DFT results

Formula; Space group; Theory; Result
Zr2Zn3Si (zirconium zinc silicide); Pmm2; HSE12s; computed E_gap 0.00 eV
Zn2PN3; Cmc21; r2SCAN; static dielectric constant 10.4